Simulation summary

crystal  space group  theory  result
Fe11O12  P-1  HSE06, on the structure from r2SCAN+U  clamped-ion dielectric permittivity ε(∞) 5.71
Ca6TiO8  Fm-3m, no. 225  r2SCANh  clamped-ion dielectric permittivity ε(∞) 3.43; frequency of the softest optical mode at the Brillouin-zone center 133 1/cm; maximum zone-center phonon frequency with LO-TO splitting 626 1/cm
stillwellite-type lead borophosphate  -  r2SCANh  clamped-ion dielectric permittivity ε(∞) 3.34; frequency of the softest optical mode at the Brillouin-zone center -33 1/cm; maximum zone-center phonon frequency with LO-TO splitting 1244 1/cm
Sb2O(SO4)2  P41212, no. 92  DFT-HSE06  clamped-ion dielectric permittivity ε(∞) 2.90; frequency of the softest optical mode at the Brillouin-zone center 24 1/cm; maximum zone-center phonon frequency with LO-TO splitting 1278 1/cm